Simulation summary

Compound; Space group; Case; experimental value; Theory; Result
SrCuSb2; #129; -; -; r²SCAN; "crystal density 6.20 g/cc; formation energy with respect to competing phases 32 meV/atom; energy of cohesion 3.29 eV/atom; DOS at the Fermi level 0.44 per eV per atom"
pyrochlore-type PTO; -; NSP calculation; PbTiO3 (macedonite, tetragonal perovskite, P4mm): density 7.82 g/cm³; GGA-PBE; "crystal density 7.27 g/cc; energy of cohesion 5.64 eV/atom; DOS at the Fermi level 0.48 per eV per atom"
LuPdGa2; Cmcm; -; -; r²SCAN; "crystal density 9.91 g/cc; formation energy with respect to competing phases -35 meV/atom; energy of cohesion 4.34 eV/atom; DOS at the Fermi level 0.34 per eV per atom"
KTiNbO5; Pnma; -; -; r²SCAN; "crystal density 3.84 g/cc; formation energy with respect to competing phases 3 meV/atom; energy of cohesion 6.25 eV/atom"